Relaxed structures from a DFT study of these cases:
- an O vacancy with added H near the interface of amorphous Al2O3 on amorphous SiO2
- an O vacancy near the interface of amorphous Al2O3 on amorphous SiO2

They can include metastable forms and reference structures, such as a clean host or a free molecule. Learned potentials proposed many of the starting structures, and made any amorphous part.

A periodic cell (Al52HO147Si35, charge -1), relaxed in r2SCAN:
235
Lattice="11 0 0 0 11 0 0 0 24.3453" pbc="T T T"
Al 2.397 8.347 0.004
Al 5.401 0.905 0.106
Al 2.569 2.887 0.112
O 2.56 6.421 0.073
Si 7.129 7.105 0.16
Si 9.078 5.046 0.293
O 4.246 8.62 0.299
O 1.138 1.91 0.41
O 4.144 2.106 0.404
H 7.574 3.307 0.606
O 2.47 10.263 0.565
Al 0.977 0.165 0.729
Al 10.602 2.737 0.867
Al 5.297 5.583 0.916
O 7.97 4.064 1.101
O 9.468 1.497 1.165
Al 9.836 7.679 1.211
O 8.077 8.137 1.202
O 9.604 5.933 1.582
Al 3.877 9.87 1.629
O 5.142 0.135 1.724
O 2.03 8.061 1.736
O 2.773 3.642 1.75
O 5.635 4.048 1.868
Al 2.565 6.373 2.006
Al 4.339 2.915 2.064
O 10.95 3.453 2.445
O 0.636 10.822 2.483
Al 8.536 1.173 2.55
O 10.56 8.437 2.575
Al 7.383 8.961 2.724
O 7.51 10.736 2.74
O 1.22 5.488 2.774
Al 7.126 4.085 2.943
Al 10.382 5.102 2.949
O 5.737 8.405 2.896
Al 1.285 9.157 2.898
O 7.123 2.205 3.069
Al 1.605 3.69 3.122
Al 5.087 6.78 3.084
Al 5.951 0.804 3.231
O 3.08 9.908 3.21
O 4.478 2.031 3.598
O 8.731 4.415 3.659
O 3.394 6.745 3.667
Al 0.362 0.874 3.884
O 1.707 1.989 3.869
O 9.619 1.308 3.959
O 6.212 5.55 3.951
O 8.38 8.317 4.032
O 10.238 6.201 4.32
Al 10.201 7.937 4.299
O 2.718 4.1 4.489
O 0.955 8.541 4.546
Al 3.864 10.297 4.707
O 5.557 10.821 4.684
Al 3.183 2.361 4.963
Al 2.933 5.748 5.019
Al 9.119 5.16 5.31
Al 9.421 2.328 5.399
O 10.882 3.262 5.441
O 0.265 10.902 5.447
O 3.019 0.562 5.622
Al 7.867 8.178 5.736
O 3.538 8.846 5.678
Al 6.189 5.893 5.763
O 8.365 3.599 6.028
O 4.371 5.699 5.975
O 7.978 6.353 5.966
Al 1.86 8.329 5.998
O 6.085 7.705 6.13
O 7.98 10.007 6.069
Al 6.513 -0.001 6.221
O 9.815 8.301 6.171
O 1.942 6.612 6.314
Al 9.7 10.393 6.419
Al 1.606 0.159 6.577
O 9.479 1.199 6.741
O 6.55 1.623 6.667
O 3.53 2.957 6.711
O 10.252 5.45 6.736
Al 4.728 8.498 6.901
Al 10.976 3.919 7.027
O 6.118 4.56 7.061
Al 7.127 3.131 7.158
Al 4.359 4.517 7.349
O 5.631 9.954 7.275
O 1.664 9.529 7.374
Al 9.793 6.902 7.601
O 1.261 1.439 7.72
O 1.536 4.227 7.711
Al 1.825 5.926 8.016
Al 2.499 2.785 8.241
O 10.111 10.452 8.18
Al 10.493 1.289 8.318
O 10.124 3.089 8.382
O 3.552 5.839 8.44
O 0.392 6.954 8.521
O 8.74 8.101 8.532
O 3.99 8.743 8.543
O 8.677 5.677 8.768
O 7.376 3.258 8.979
O 4.276 3.575 9.019
Al 2.418 9.385 9.014
Al 5.7 9.593 9.013
Al 8.926 9.694 9.226
Al 8.982 4.035 9.343
Al 7.728 6.986 9.429
O 7.314 10.374 9.354
O 5.045 0.103 9.732
O 6.202 7.903 9.657
Al 5.855 3.631 9.85
O 1.916 2.728 9.942
O 2.415 10.851 9.986
O 10.816 1.023 10.178
Al 3.738 5.304 10.187
O 1.712 5.463 10.166
Al 0.639 6.9 10.28
O 1.892 8.203 10.317
O 5.628 5.265 10.45
Al 6.658 0.632 10.531
Al 1.563 1.237 10.809
O 9.519 9.854 10.839
O 9.768 4.161 10.903
O 8.278 1.21 10.963
O 5.905 2.392 11.131
Al 4.007 10.82 11.118
Si 9.643 0.4 11.212
O 3.999 6.849 11.17
O 7.777 6.752 11.17
Al 1.477 3.958 11.264
Al 5.858 6.961 11.259
O 10.318 7.274 11.262
Si 2.923 7.974 11.634
O 3.287 4.153 11.696
O 3.677 9.317 11.9
O 5.797 10.909 11.964
O 3.076 0.986 12.071
O 0.922 2.369 12.188
Si 9.037 7.078 12.192
O 7.567 3.983 12.252
Si 9.15 4.289 12.397
Si 6.413 2.959 12.618
O 0.877 4.955 12.604
O 10.19 0.606 12.724
O 1.977 7.374 12.782
O 6.012 7.756 12.831
O 9.231 5.743 13.081
O 8.576 8.259 13.187
Si 10.769 2.007 13.31
O 5.279 3.865 13.343
Si 3.673 4.023 13.293
O 9.701 3.182 13.404
Si 6.073 0.245 13.522
O 6.832 1.694 13.542
Si 1.61 5.983 13.573
Si 3.218 1.101 13.704
Si 7.078 8.417 13.837
O 3.083 2.684 14.015
O 3.038 5.305 14.058
O 4.628 0.497 14.203
O 6.875 10.021 14.157
O 2.097 0.2 14.427
O 0.645 6.412 14.775
O 0.156 1.778 14.852
O 7.061 7.736 15.302
Si 1.048 0.653 15.58
O 0.186 10.426 16.126
Si 10.955 6.549 16.212
O 10.326 8.029 16.424
O 9.768 5.473 16.468
O 1.863 1.32 16.779
Si 6.858 7.855 16.894
O 5.394 7.263 17.237
Si 10.662 9.38 17.243
O 1.11 6.311 17.302
O 7.05 9.438 17.347
O 8.144 1.21 17.626
O 1.652 3.752 17.624
O 7.802 6.769 17.634
Si 8.841 5.55 17.807
O 3.175 8.275 17.851
O 8.193 4.043 17.989
O 9.416 9.988 18.049
Si 1.856 2.233 18.093
Si 7.94 10.612 18.103
Si 1.837 5.233 18.239
O 3.404 5.648 18.216
Si 4.19 7.077 18.267
O 0.724 9.058 18.394
Si 8.007 2.545 18.619
O 3.282 2.061 18.846
Si 2.228 9.028 18.916
O 9.765 6.074 19.036
O 0.724 1.695 19.144
O 2.725 10.538 19.074
O 6.515 2.319 19.243
O 7.279 10.802 19.582
O 1.123 5.211 19.7
O 4.662 7.23 19.817
Si 3.333 0.793 19.863
O 9.045 2.441 19.88
O 4.828 0.452 20.24
Si 6.332 0.991 20.181
Si 10.703 5.733 20.32
O 2.339 8.213 20.3
Si 0.769 1.345 20.748
Si 3.617 7.53 21.04
O 2.347 1.129 21.121
O 9.764 4.689 21.11
O 10.897 0.069 21.172
Si 9.611 3.12 21.26
O 0.057 6.822 21.419
O 0.103 2.566 21.558
O 6.631 1.402 21.683
O 3.176 6.193 21.816
O 4.355 8.564 22.024
O 9.932 8.946 22.136
O 8.614 2.809 22.491
Si 10.117 10.497 22.498
Si 0.084 7.904 22.618
O 8.666 0.184 22.684
Si 7.744 1.485 22.837
O 1.575 8.483 22.837
O 2.405 4.037 23.211
Si 3.203 5.43 23.249
Si 5.176 9.019 23.323
O 6.562 8.191 23.419
O 5.336 10.597 23.352
O 4.726 5.154 23.692
O 8.272 6.129 23.747
O 10.908 10.607 23.874
O 10.665 7.428 24.099
O 6.941 1.704 24.224
O 10.242 4.092 24.155

A periodic cell (Al52HO147Si35, charge -1), relaxed in r2SCAN:
235
Lattice="11 0 0 0 11 0 0 0 24.3453" pbc="T T T"
Al 2.545 2.895 0.145
Al 2.483 8.439 0.059
Al 5.383 0.9 0.187
O 2.803 6.321 0.201
O 4.32 8.543 0.315
O 1.09 1.937 0.388
Si 8.842 5.149 0.368
H 7.594 8.439 0.433
O 4.072 2.059 0.497
O 2.602 10.228 0.652
Al 1.107 0.173 0.756
Al 10.522 2.747 0.883
Al 5.842 5.244 0.864
O 7.537 4.534 1.138
O 9.417 1.497 1.194
Al 9.797 7.799 1.205
O 8.166 8.575 1.223
O 9.505 6.073 1.583
O 1.923 8.015 1.702
O 5.177 0.159 1.811
O 2.667 3.657 1.782
Al 4.142 9.701 1.792
Al 2.378 6.328 1.949
O 5.443 3.986 2.098
Al 4.188 2.851 2.166
O 10.899 3.501 2.434
O 0.694 10.85 2.488
Al 8.492 1.256 2.591
O 10.53 8.516 2.591
O 5.626 8.565 2.73
Al 5.378 6.747 2.798
Al 7.336 9.11 2.758
Al 10.284 5.154 2.923
O 1.14 5.517 2.871
Al 1.296 9.175 2.885
O 7.481 10.843 2.886
Al 7.086 4.125 2.975
O 7.103 2.273 3.167
Al 1.513 3.689 3.18
O 3.099 9.82 3.237
Al 5.933 0.871 3.323
O 3.607 6.495 3.278
O 4.399 1.967 3.682
O 8.734 4.393 3.661
Al 0.335 0.861 3.897
O 1.659 1.994 3.897
O 9.615 1.33 3.969
O 6.319 5.624 3.977
O 8.281 8.342 4.029
O 10.142 6.261 4.294
Al 10.162 7.99 4.285
O 2.702 4.091 4.477
O 0.953 8.545 4.523
Al 3.834 10.305 4.735
O 5.526 10.817 4.731
Al 3.021 5.766 4.82
Al 3.127 2.354 5.001
Al 9.091 5.191 5.305
Al 9.399 2.354 5.397
O 10.877 3.26 5.442
O 0.234 10.893 5.456
O 2.967 0.549 5.648
O 3.527 8.819 5.673
Al 6.189 5.937 5.763
Al 7.848 8.215 5.758
O 4.374 5.716 5.891
O 8.354 3.634 6.044
O 7.995 6.397 6.046
Al 1.84 8.332 5.978
O 1.96 6.594 6.147
O 6.075 7.734 6.141
O 9.796 8.354 6.14
O 7.948 10.032 6.101
Al 6.483 0.023 6.257
Al 9.672 10.413 6.421
Al 1.56 0.15 6.603
O 9.454 1.219 6.74
O 6.521 1.655 6.676
O 3.499 2.968 6.716
O 10.269 5.463 6.699
Al 4.709 8.508 6.914
Al 10.948 3.916 7.026
O 6.087 4.596 7.058
Al 7.101 3.167 7.16
Al 4.321 4.547 7.3
O 5.592 9.973 7.294
O 1.644 9.509 7.374
Al 9.752 6.89 7.571
O 1.234 1.445 7.731
O 1.504 4.232 7.714
Al 1.804 5.944 7.836
O 10.09 10.466 8.179
Al 10.466 1.3 8.326
Al 2.476 2.804 8.257
O 10.097 3.098 8.385
O 3.499 5.869 8.372
O 0.41 6.947 8.453
O 8.729 8.105 8.514
O 3.97 8.741 8.554
O 8.69 5.68 8.761
O 7.344 3.284 8.979
O 4.226 3.619 9.011
Al 2.395 9.375 9.021
Al 5.678 9.594 9.025
Al 8.906 9.697 9.219
O 7.293 10.377 9.35
Al 8.961 4.036 9.355
Al 7.72 6.986 9.416
O 6.194 7.903 9.646
O 5.021 0.107 9.737
Al 5.813 3.642 9.846
O 1.899 2.72 9.957
O 2.39 10.844 9.991
Al 3.683 5.315 10.147
O 10.793 1.025 10.183
O 1.713 5.444 10.212
Al 0.64 6.867 10.223
O 1.861 8.195 10.312
O 5.595 5.277 10.427
Al 6.635 0.636 10.528
Al 1.541 1.229 10.817
O 9.496 9.851 10.833
O 9.758 4.143 10.909
O 8.258 1.212 10.954
O 5.886 2.398 11.124
O 3.975 6.852 11.144
Al 3.985 10.812 11.123
Si 9.619 0.397 11.211
O 7.761 6.731 11.153
Al 5.834 6.953 11.241
O 10.303 7.238 11.2
Al 1.478 3.947 11.293
Si 2.894 7.963 11.628
O 3.288 4.138 11.707
O 3.65 9.306 11.896
O 5.78 10.901 11.96
O 3.062 0.975 12.083
O 0.908 2.346 12.207
Si 9.036 7.061 12.157
O 7.562 3.977 12.255
Si 9.146 4.277 12.404
Si 6.405 2.954 12.615
O 0.873 4.918 12.649
O 10.157 0.596 12.727
O 1.964 7.358 12.785
O 6.003 7.748 12.813
O 9.235 5.74 13.067
O 8.573 8.246 13.151
Si 10.75 1.987 13.324
Si 3.674 4.018 13.299
O 9.691 3.173 13.42
O 5.281 3.857 13.354
Si 6.069 0.233 13.516
O 6.829 1.682 13.529
Si 1.612 5.97 13.587
Si 3.217 1.097 13.714
Si 7.08 8.403 13.812
O 3.084 2.68 14.028
O 3.048 5.304 14.067
O 6.876 10.006 14.14
O 4.629 0.489 14.206
O 2.106 0.199 14.456
O 0.658 6.411 14.795
O 0.129 1.736 14.866
O 7.068 7.716 15.278
Si 1.049 0.639 15.604
Si 10.975 6.533 16.233
O 0.231 10.388 16.166
O 9.799 5.444 16.488
O 10.336 8.007 16.462
O 1.841 1.327 16.808
Si 6.879 7.842 16.871
O 5.405 7.285 17.238
O 1.138 6.307 17.319
O 7.097 9.423 17.315
Si 10.69 9.352 17.283
O 8.161 1.196 17.639
O 7.808 6.742 17.612
O 1.716 3.761 17.658
Si 8.852 5.531 17.813
O 3.21 8.32 17.911
O 8.204 4.026 18.009
Si 1.888 2.237 18.121
O 9.448 9.981 18.077
Si 7.966 10.592 18.099
Si 1.867 5.245 18.27
O 3.427 5.684 18.264
Si 4.222 7.108 18.292
O 0.735 9.011 18.449
Si 8.034 2.525 18.64
O 3.325 2.022 18.842
O 9.77 6.073 19.042
Si 2.232 9.011 18.992
O 0.768 1.74 19.202
O 2.673 10.528 19.216
O 6.557 2.288 19.297
O 7.288 10.75 19.571
O 1.134 5.218 19.724
O 4.722 7.254 19.836
Si 3.357 0.8 19.913
O 9.097 2.426 19.88
Si 6.368 0.941 20.207
O 4.852 0.428 20.257
Si 10.704 5.729 20.329
O 2.369 8.147 20.352
Si 0.821 1.405 20.808
O 9.753 4.69 21.116
Si 3.689 7.528 21.074
O 10.987 0.109 21.247
O 2.407 1.225 21.176
Si 9.605 3.116 21.277
O 0.044 6.822 21.433
O 0.114 2.609 21.611
O 6.694 1.27 21.714
O 3.369 6.203 21.921
O 4.406 8.614 22.025
O 10.005 8.979 22.145
Si 7.317 6.912 22.424
O 8.585 2.796 22.473
Si 0.113 7.887 22.646
Si 10.204 10.522 22.564
O 8.766 0.206 22.801
Si 7.76 1.464 22.906
O 1.628 8.373 22.913
O 2.638 4.038 23.238
Si 3.474 5.404 23.334
Si 5.225 8.995 23.35
O 6.633 8.142 23.382
O 5.389 10.558 23.459
O 8.17 6.113 23.589
O 5.038 5.146 23.678
O 0.036 10.553 23.924
O 10.581 7.425 24.087
O 6.911 1.655 24.249
O 9.964 4.111 24.297

A periodic cell (Al52HO147Si35, charge +3), relaxed in HSE06:
235
Lattice="11 0 0 0 11 0 0 0 24.3453" pbc="T T T"
Al 2.567 8.47 0.008
Al 5.291 1.188 0.081
Al 2.442 3.107 0.213
Al 6.179 4.047 0.219
Si 8.974 5.411 0.326
O 3.092 6.55 0.301
O 4.438 8.898 0.336
O 1.023 2.088 0.395
O 3.974 2.248 0.484
O 2.49 10.431 0.453
Al 0.991 0.333 0.737
Al 10.493 2.964 0.889
O 7.651 4.678 0.95
O 8.579 8.637 0.887
O 9.289 1.782 1.117
Al 10.169 7.807 1.297
H 5.599 8.189 1.479
Al 3.854 10.239 1.531
O 5.186 0.385 1.69
O 9.552 6.2 1.665
O 2.03 8.194 1.687
O 2.698 3.827 1.852
O 5.599 3.888 1.873
Al 2.526 6.52 2.061
Al 4.179 2.985 2.208
O 6.129 8.13 2.299
O 10.974 3.66 2.44
O 0.805 0.011 2.491
Al 7.707 9.116 2.455
Al 8.534 1.306 2.555
O 10.703 8.676 2.632
O 7.529 10.837 2.634
Al 7.107 4.153 2.929
O 1.223 5.705 2.885
Al 1.402 9.316 2.941
Al 10.295 5.227 2.984
O 3.202 9.997 3.129
O 7.144 2.287 3.154
Al 5.946 0.935 3.291
Al 1.576 3.908 3.269
O 3.739 6.694 3.425
O 8.703 4.516 3.612
Al 5.488 7.065 3.626
O 4.43 2.076 3.68
O 8.463 8.259 3.733
Al 0.406 1.008 3.91
O 9.676 1.426 3.884
O 6.205 5.443 3.939
O 1.677 2.216 3.978
Al 10.332 8.02 4.296
O 10.212 6.284 4.372
O 2.874 4.285 4.539
O 1.126 8.516 4.513
O 5.536 10.84 4.636
Al 3.847 10.376 4.718
Al 3.164 2.44 5.037
Al 3.124 5.941 5.034
O 6.068 7.919 5.073
Al 9.36 2.41 5.339
Al 9.114 5.205 5.348
O 10.727 3.491 5.376
Al 7.916 8.269 5.432
O 0.309 10.942 5.356
O 2.984 0.614 5.607
O 3.521 8.872 5.564
Al 6.275 5.723 5.729
O 7.982 10.091 5.746
O 9.798 8.548 5.916
O 8.216 3.622 5.962
O 7.872 6.45 5.973
O 4.573 6.305 6.077
Al 1.877 8.357 6.057
Al 6.491 10.852 6.21
O 2.039 6.629 6.341
Al 9.675 10.419 6.268
Al 1.575 0.165 6.569
O 9.485 1.236 6.611
Al 4.752 8.17 6.598
O 6.47 1.456 6.744
O 3.426 2.988 6.74
O 5.936 4.37 6.835
O 10.164 5.48 6.792
Al 10.895 3.927 7.049
Al 7.051 2.998 7.134
O 5.886 9.448 7.106
O 1.653 9.557 7.361
Al 4.333 4.338 7.533
O 1.188 1.449 7.671
O 1.447 4.201 7.738
Al 9.797 6.667 7.965
O 10.005 10.454 8.046
Al 1.846 5.865 8.099
Al 10.429 1.246 8.28
Al 2.379 2.737 8.28
O 10.021 3.04 8.336
O 3.977 8.602 8.293
O 3.571 5.666 8.462
O 8.757 7.987 8.519
O 0.427 6.858 8.628
O 7.285 3.245 8.918
O 8.643 5.574 8.878
Al 5.665 9.345 8.896
O 4.288 3.366 9.037
Al 2.5 9.331 8.963
Al 8.914 9.622 9.134
O 7.268 10.185 9.247
Al 8.908 3.898 9.41
Al 7.713 6.936 9.493
O 6.149 7.724 9.628
O 5.017 10.838 9.671
Al 5.819 3.497 9.924
O 1.869 2.648 9.963
O 2.436 10.784 9.953
O 10.813 0.936 10.106
O 1.758 5.385 10.197
Al 3.707 5.224 10.288
O 1.975 8.144 10.252
Al 0.723 6.845 10.434
Al 6.633 0.421 10.453
O 5.573 5.136 10.483
O 8.256 1.085 10.747
O 9.526 9.76 10.731
Al 1.549 1.129 10.82
O 9.773 4.021 10.912
Si 9.619 0.306 11.109
O 5.881 2.232 11.13
Al 4.01 10.72 11.127
O 7.742 6.665 11.204
O 4.013 6.782 11.192
O 10.269 7.159 11.232
Al 1.45 3.838 11.309
Al 5.853 6.835 11.305
Si 2.937 7.913 11.619
O 3.268 4.048 11.71
O 5.79 10.794 11.925
O 3.647 9.248 11.96
O 3.037 0.865 12.089
O 0.881 2.235 12.194
O 7.557 3.843 12.167
Si 9.024 6.97 12.214
Si 9.132 4.165 12.4
O 10.091 0.511 12.635
Si 6.408 2.83 12.604
O 0.838 4.833 12.624
O 1.858 7.22 12.59
O 6.002 7.65 12.853
O 9.201 5.619 13.073
O 8.573 8.153 13.199
Si 10.702 1.863 13.291
O 5.286 3.756 13.323
Si 3.681 3.939 13.305
O 9.664 3.063 13.413
Si 6.078 0.141 13.488
O 6.865 1.572 13.504
Si 1.587 5.891 13.545
Si 3.218 1.024 13.724
Si 7.073 8.322 13.842
O 3.077 2.612 14.014
O 3.034 5.253 14.016
O 6.87 9.923 14.127
O 4.646 0.431 14.163
O 2.154 0.169 14.569
O 0.66 6.425 14.731
O 0.06 1.574 14.822
O 7.06 7.663 15.314
Si 1.05 0.632 15.657
Si 0.036 6.515 16.202
O 0.316 10.387 16.331
O 9.831 5.463 16.465
O 10.449 7.987 16.535
O 1.732 1.508 16.817
Si 6.889 7.819 16.897
O 1.235 6.175 17.211
O 5.435 7.225 17.289
O 7.099 9.404 17.332
Si 10.727 9.328 17.383
O 7.856 6.76 17.648
O 8.221 1.167 17.653
Si 8.862 5.516 17.759
O 8.185 4.021 17.882
O 3.143 8.079 17.936
O 1.392 3.737 18.111
Si 7.971 10.568 18.101
O 9.441 9.92 18.152
Si 1.673 2.171 18.258
Si 1.885 5.254 18.334
O 3.488 5.513 18.288
Si 4.25 6.959 18.306
Si 8.024 2.55 18.546
O 0.743 8.99 18.597
O 2.884 10.443 18.948
O 3.087 2.024 19.035
Si 2.294 8.954 18.967
O 9.745 5.944 19.072
O 0.578 1.37 19.212
O 6.522 2.315 19.156
O 7.215 10.783 19.549
O 9.057 2.593 19.838
O 1.274 5.679 19.792
Si 3.266 0.674 19.895
O 4.76 7.186 19.857
Si 6.294 1.01 20.09
O 4.785 0.536 20.333
Si 10.761 5.869 20.307
O 2.498 8.31 20.447
Si 0.623 1.02 20.8
O 2.187 0.721 21.147
Si 3.807 7.617 21.081
Si 9.71 3.163 21.2
O 10.19 4.675 21.219
O 10.792 7.131 21.361
O 10.665 10.801 21.387
O 6.705 1.459 21.573
O 0.014 2.282 21.608
O 4.52 8.725 22.047
O 3.475 6.387 22.062
O 8.621 3.008 22.413
Si 0.132 7.871 22.714
Si 7.679 1.77 22.762
O 9.488 8.9 22.751
Si 9.897 10.595 22.794
O 1.552 8.552 22.93
O 8.524 0.403 23.027
O 6.793 8.682 23.33
Si 5.3 9.325 23.281
O 5.349 10.901 23.336
O 2.559 4.296 23.365
Si 3.591 5.518 23.408
O 8.375 6.552 23.628
O 5.108 5.017 23.668
Si 8.246 8.161 23.68
O 6.631 2.308 23.992
O 10.808 10.602 24.084
O 10.837 7.265 24.158
O 10.065 4.348 24.256

A periodic cell (Al52HO147Si35, charge +3), relaxed in HSE06:
235
Lattice="11 0 0 0 11 0 0 0 24.3453" pbc="T T T"
Al 2.612 8.486 0.003
Al 5.242 1.052 0.14
O 4.455 8.72 0.14
Al 2.535 3.11 0.219
Al 6.191 3.981 0.162
Si 9.063 5.374 0.162
O 3.052 6.457 0.304
O 1.127 2.059 0.449
O 4.063 2.276 0.54
O 7.799 4.457 0.558
O 2.701 10.339 0.567
Al 1.227 0.267 0.765
H 8.477 2.723 0.791
Al 10.676 3.035 0.846
O 8.449 8.59 0.888
O 9.142 2.093 1.144
Al 10.041 7.775 1.323
O 9.476 6.12 1.601
O 5.215 0.283 1.739
O 2.122 8.162 1.697
Al 4.209 9.781 1.69
O 2.744 3.88 1.855
O 5.716 3.934 1.881
Al 2.521 6.47 2.048
Al 4.245 3.064 2.22
O 10.982 3.64 2.442
O 5.775 8.56 2.467
Al 7.488 9.14 2.454
O 0.859 10.981 2.497
O 10.723 8.636 2.595
O 7.573 10.885 2.628
Al 8.507 1.341 2.659
O 1.181 5.694 2.87
Al 1.467 9.278 2.924
Al 10.266 5.222 2.95
Al 7.01 4.147 3.156
O 3.244 9.918 3.186
Al 5.908 0.925 3.312
O 7.127 2.287 3.269
Al 1.584 3.921 3.277
O 3.689 6.699 3.467
O 8.671 4.502 3.591
Al 5.409 7.231 3.602
O 4.468 2.141 3.684
O 8.365 8.285 3.685
O 9.753 1.464 3.844
Al 0.479 0.979 3.908
O 6.158 5.55 3.949
O 1.707 2.224 3.964
O 10.156 6.304 4.322
Al 10.334 8.037 4.253
O 2.854 4.309 4.539
O 1.115 8.515 4.505
O 5.531 10.855 4.673
Al 3.845 10.361 4.756
Al 3.182 2.473 5.041
Al 3.078 5.964 5.053
O 6.02 7.837 5.209
Al 9.408 2.444 5.327
O 10.759 3.538 5.359
Al 9.106 5.237 5.351
Al 7.924 8.294 5.418
O 0.337 10.953 5.365
O 3.001 0.64 5.617
O 3.492 8.873 5.623
Al 6.237 5.901 5.732
O 7.96 10.104 5.788
O 8.241 3.638 5.938
O 9.794 8.59 5.856
O 7.904 6.489 5.972
Al 1.828 8.379 6.069
O 4.479 6.268 6.171
Al 6.476 10.893 6.249
Al 9.677 10.44 6.26
O 1.979 6.653 6.358
Al 1.594 0.196 6.589
O 9.517 1.257 6.577
O 6.48 1.512 6.741
O 3.457 3.064 6.719
Al 4.691 8.19 6.694
O 5.978 4.473 6.821
O 10.174 5.513 6.783
Al 10.917 3.961 7.043
Al 7.043 3.068 7.114
O 5.814 9.511 7.131
O 1.632 9.582 7.383
Al 4.341 4.482 7.481
O 1.214 1.496 7.671
O 1.459 4.237 7.744
Al 9.78 6.685 7.965
O 9.997 10.488 8.037
Al 1.824 5.904 8.119
Al 10.448 1.282 8.268
Al 2.439 2.799 8.285
O 10.017 3.072 8.315
O 3.948 8.627 8.36
O 3.544 5.738 8.502
O 8.746 8.019 8.506
O 0.402 6.895 8.639
O 7.276 3.288 8.906
O 8.636 5.604 8.878
Al 5.648 9.395 8.92
O 4.278 3.441 8.991
Al 2.462 9.355 8.996
Al 8.9 9.658 9.123
O 7.255 10.228 9.246
Al 8.902 3.922 9.402
Al 7.705 6.97 9.492
O 6.141 7.76 9.621
O 5.004 10.893 9.678
Al 5.8 3.542 9.898
O 1.882 2.688 9.962
O 2.421 10.816 9.965
O 10.81 0.977 10.094
O 1.728 5.42 10.209
Al 3.688 5.27 10.299
O 1.938 8.177 10.292
Al 0.695 6.874 10.441
Al 6.623 0.474 10.453
O 5.555 5.175 10.483
O 8.251 1.128 10.738
O 9.519 9.8 10.715
Al 1.546 1.173 10.816
O 9.767 4.052 10.905
Si 9.614 0.345 11.094
O 5.87 2.273 11.109
Al 4.001 10.757 11.134
O 7.725 6.695 11.202
O 3.992 6.82 11.208
O 10.248 7.197 11.242
Al 1.44 3.874 11.311
Al 5.835 6.869 11.3
O 3.257 4.087 11.714
Si 2.916 7.947 11.65
O 5.785 10.828 11.923
O 3.633 9.286 11.967
O 3.034 0.908 12.09
O 0.872 2.272 12.188
O 7.548 3.873 12.156
Si 9.003 6.999 12.219
Si 9.122 4.194 12.393
O 10.086 0.544 12.621
Si 6.397 2.862 12.59
O 0.831 4.868 12.631
O 1.859 7.263 12.648
O 5.984 7.692 12.84
O 9.186 5.647 13.072
O 8.555 8.187 13.197
Si 10.694 1.893 13.284
O 5.276 3.782 13.316
Si 3.671 3.967 13.309
O 9.655 3.092 13.407
Si 6.07 0.172 13.488
O 6.856 1.604 13.489
Si 1.578 5.914 13.569
Si 3.209 1.054 13.727
Si 7.054 8.35 13.838
O 3.067 2.642 14.02
O 3.027 5.275 14.031
O 6.854 9.95 14.134
O 4.639 0.464 14.165
O 2.143 0.189 14.559
O 0.05 1.595 14.813
O 0.643 6.408 14.765
O 7.041 7.656 15.293
Si 1.027 0.632 15.643
Si 10.986 6.515 16.221
O 0.283 10.379 16.29
O 9.781 5.465 16.486
O 10.398 7.991 16.521
O 1.7 1.481 16.826
Si 6.845 7.807 16.873
O 5.382 7.208 17.232
O 1.155 6.195 17.268
O 7.065 9.396 17.285
Si 10.694 9.334 17.358
O 8.179 1.173 17.645
O 7.8 6.757 17.654
Si 8.82 5.526 17.787
O 8.155 4.026 17.921
O 3.113 8.09 17.907
O 1.345 3.722 18.09
O 9.407 9.933 18.12
Si 7.929 10.561 18.06
Si 1.639 2.161 18.258
O 3.42 5.504 18.257
Si 4.2 6.942 18.258
Si 1.821 5.238 18.351
Si 7.992 2.544 18.56
O 0.713 9.004 18.572
O 3.055 2.016 19.029
Si 2.26 8.939 18.96
O 2.855 10.427 18.996
O 9.702 5.98 19.096
O 0.551 1.368 19.229
O 6.495 2.305 19.179
O 7.146 10.742 19.491
O 1.212 5.611 19.828
O 4.729 7.13 19.8
Si 3.236 0.679 19.911
O 9.023 2.564 19.855
Si 6.266 0.972 20.072
Si 10.706 5.863 20.343
O 4.751 0.562 20.357
O 2.457 8.24 20.416
Si 0.609 1.051 20.822
Si 3.807 7.601 21.033
O 2.171 0.757 21.173
Si 9.659 3.151 21.217
O 10.063 4.686 21.236
O 10.786 7.106 21.423
O 10.663 10.84 21.436
O 6.76 1.325 21.552
O 0.002 2.326 21.613
O 4.567 8.772 21.863
O 3.507 6.415 22.084
O 8.592 2.937 22.449
Si 7.654 1.679 22.772
Si 0.133 7.865 22.77
O 9.559 8.932 22.827
Si 9.962 10.618 22.872
O 1.542 8.572 22.959
O 6.831 8.652 23.144
O 8.567 0.385 23.156
Si 5.312 9.257 23.173
O 2.584 4.239 23.314
O 5.385 10.832 23.335
Si 3.591 5.494 23.398
O 8.458 6.562 23.527
Si 8.237 8.159 23.641
O 5.096 4.957 23.657
O 6.61 2.185 24.013
O 10.901 10.722 24.142
O 10.266 4.374 24.178
O 10.844 7.274 24.225
